First-principles data

formula	symmetry	functional	result
As3La2MnPd4	P-4m2, #115	r2SCAN meta-GGA	ρλ along the worst axis 36.1 ×10⁻¹⁶ Ω m²
YTaSn	P4/nmm	r2SCAN meta-GGA	ρλ along the worst axis 49.1 ×10⁻¹⁶ Ω m²; charge-current spin polarization P_j 29 %
BIr2	P63/mmc, #194	r2SCAN meta-GGA	ρλ along the worst axis 8.76 ×10⁻¹⁶ Ω m²
Ca4PtAg	P4/mmm	r2SCAN meta-GGA	ρλ along the worst axis 24.4 ×10⁻¹⁶ Ω m²
Co5RhSc6	Cmmm, #65	r2SCAN meta-GGA	ρλ along the worst axis 24.9 ×10⁻¹⁶ Ω m²; charge-current spin polarization P_j 1 %
PdPt2Zn8	Immm, #71	r2SCAN meta-GGA	ρλ along the worst axis 17.2 ×10⁻¹⁶ Ω m²
CoFe3Sc2	R-3m, #166	r2SCAN meta-GGA	ρλ along the worst axis 20.3 ×10⁻¹⁶ Ω m²; charge-current spin polarization P_j 48 %
Ag2GaMg2	Cmc21, #36	r2SCAN meta-GGA	ρλ along the worst axis 21.9 ×10⁻¹⁶ Ω m²
MgCu6In	Amm2	r2SCAN meta-GGA	ρλ along the worst axis 11.7 ×10⁻¹⁶ Ω m²
Al3CoNiRhZr3	P-6, #174	r2SCAN meta-GGA	ρλ along the worst axis 47.5 ×10⁻¹⁶ Ω m²; charge-current spin polarization P_j 4 %
CoLa2Si	P21/m, #11	r2SCAN meta-GGA	ρλ along the worst axis 85.6 ×10⁻¹⁶ Ω m²
Au3Bi4Pd2	C2/m, #12	r2SCAN meta-GGA	ρλ along the worst axis 25.2 ×10⁻¹⁶ Ω m²